DFT results

r2SCAN run on SrRhPtGa2 [P4/nmm] finished: average Bader charge of Sr = 1.42 e, average Bader charge of Rh = -0.81 e, average Bader charge of Pt = -1.42 e, average Bader charge of Ga = 0.40 e
r2SCAN run on ordered Mg0.2Cd0.8O [I-4] finished: average Bader charge of Mg = 1.73 e, average Bader charge of Cd = 1.19 e, average Bader charge of O = -1.30 e
r2SCAN run on HfZr2Pt2 [P4/mbm] finished: average Bader charge of Hf = 0.97 e, average Bader charge of Zr = 1.63 e, average Bader charge of Pt = -2.11 e
r2SCAN+rVV10 run on TlGdSiS4 [P21] finished: average Bader charge of Tl = 0.70 e, average Bader charge of Gd = 1.96 e, average Bader charge of Si = 2.70 e, average Bader charge of S = -1.34 e
r2SCAN run on Mg7Bi [P-6m2] finished: average Bader charge of Bi = -2.60 e
r2SCAN run on Ag2MnAsS4 [I-4] finished: average Bader charge of Ag = 0.45 e, average Bader charge of Mn = 1.20 e, average Bader charge of As = 0.95 e, average Bader charge of S = -0.77 e
r2SCAN+U run on AlTaW2O8 [P2/c] finished: average Bader charge of Al = 2.60 e, average Bader charge of Ta = 3.04 e, average Bader charge of W = 2.54 e, average Bader charge of O = -1.34 e
r2SCAN+rVV10 run on alpha-P4S5 finished: average Bader charge of P = 0.82 e, average Bader charge of S = -0.66 e
r2SCAN run on Hf4V2C3S3 [C2/c] finished: average Bader charge of Hf = 1.91 e, average Bader charge of V = 1.36 e, average Bader charge of C = -2.12 e, average Bader charge of S = -1.34 e
r2SCAN run on Au2ZnSn [P21/m] finished: average Bader charge of Au = -0.64 e, average Bader charge of Zn = 0.53 e, average Bader charge of Sn = 0.74 e
r2SCAN+rVV10 run on Sn6As5 [C2/m] finished: average Bader charge of Sn = 0.64 e, average Bader charge of As = -0.77 e
r2SCAN+rVV10 run on Tl4U3PuSe8 [R-3m] finished: average Bader charge of Tl = 0.55 e, average Bader charge of U = 1.82 e, average Bader charge of Pu = 1.64 e, average Bader charge of Se = -1.16 e
r2SCAN run on La10Ga3As3 [P-62m] finished: average Bader charge of La = 1.10 e, average Bader charge of Ga = -1.76 e, average Bader charge of As = -1.79 e
r2SCAN run on NaBi3V2O10 [P1] finished: average Bader charge of Na = 0.90 e, average Bader charge of Bi = 2.01 e, average Bader charge of V = 2.24 e, average Bader charge of O = -1.14 e
r2SCAN run on NiAu8Zn2 [C2/m] finished: average Bader charge of Ni = 0.37 e, average Bader charge of Au = -0.22 e, average Bader charge of Zn = 0.69 e
r2SCAN run on K3AuGe4 [Pmmn] finished: average Bader charge of K = 0.79 e, average Bader charge of Au = -0.78 e, average Bader charge of Ge = -0.39 e
r2SCAN+rVV10 run on Sr4BiSbO [Cmcm] finished: average Bader charge of Sr = 1.41 e, average Bader charge of Bi = -2.02 e, average Bader charge of Sb = -2.07 e, average Bader charge of O = -1.55 e
r2SCAN run on ordered Mg7Hf0.5Zr0.5 [Pm] finished: average Bader charge of Mg = 0.57 e, average Bader charge of Hf = -4.85 e, average Bader charge of Zr = -2.16 e
r2SCAN+U run on CsLi2CeCl6 [R-3] finished: average Bader charge of Cs = 0.90 e, average Bader charge of Li = 0.92 e, average Bader charge of Ce = 2.09 e, average Bader charge of Cl = -0.81 e
r2SCAN run on La2Au3Ge [Fmmm] finished: average Bader charge of La = 1.67 e, average Bader charge of Au = -0.93 e, average Bader charge of Ge = -0.54 e
r2SCAN run on SrPr2Sc2O7 [I4/mmm] finished: average Bader charge of Sr = 1.63 e, average Bader charge of Pr = 2.16 e, average Bader charge of Sc = 2.05 e, average Bader charge of O = -1.44 e
r2SCAN run on Ca3Pd2Au4 [C2/m] finished: average Bader charge of Ca = 1.44 e, average Bader charge of Pd = -0.55 e, average Bader charge of Au = -0.81 e
r2SCAN run on ScCoSb [F-43m] finished: average Bader charge of Sc = 1.51 e, average Bader charge of Co = -0.77 e, average Bader charge of Sb = -0.73 e
r2SCAN+rVV10 run on Ba2InTiSe5 [Cmc21] finished: average Bader charge of Ba = 1.45 e, average Bader charge of In = 1.11 e, average Bader charge of Ti = 1.60 e, average Bader charge of Se = -1.12 e
r2SCAN+rVV10 run on C20H10Cl2N2O2 [P-1] finished: average Bader charge of C = 0.20 e, average Bader charge of H = 0.17 e, average Bader charge of O = -1.23 e, average Bader charge of N = -1.36 e, average Bader charge of Cl = -0.25 e
r2SCAN run on Ag2Cr2AsS6 [C2/m] finished: average Bader charge of Ag = 0.43 e, average Bader charge of Cr = 1.41 e, average Bader charge of As = 1.04 e, average Bader charge of S = -0.79 e
r2SCAN run on Dy2ZnS4 [Pnma] finished: average Bader charge of Dy = 2.01 e, average Bader charge of Zn = 0.95 e, average Bader charge of S = -1.24 e
r2SCAN run on Sr2AgAl3Ge4 [P-4m2] finished: average Bader charge of Sr = 1.40 e, average Bader charge of Ag = -0.34 e, average Bader charge of Al = 1.43 e, average Bader charge of Ge = -1.69 e
r2SCAN run on Zr3Pd [Pm-3n] finished: average Bader charge of Zr = 0.71 e, average Bader charge of Pd = -2.12 e
r2SCAN run on Ag2Zn3Ga [P-1] finished: average Bader charge of Ag = -0.26 e, average Bader charge of Zn = 0.16 e, average Bader charge of Ga = 0.05 e
r2SCAN run on Ca2Ni3PtSi4 [P-4m2] finished: average Bader charge of Ca = 1.38 e, average Bader charge of Ni = -0.67 e, average Bader charge of Pt = -1.71 e, average Bader charge of Si = 0.24 e
r2SCAN+rVV10 run on Cu2Sb [C2/m] finished: average Bader charge of Cu = -0.01 e, average Bader charge of Sb = 0.02 e